Simulation summary

Task: estimate the r2SCAN meta-GGA result for Mg₂Pd₂Au₃ (space group C2/m, no. 12).
Answer: ΔHf -0.51 eV per atom

Task: estimate the r2SCAN meta-GGA result for MnCuAu₁₄ (space group Amm2, no. 38).
Answer: ΔHf -0.04 eV per atom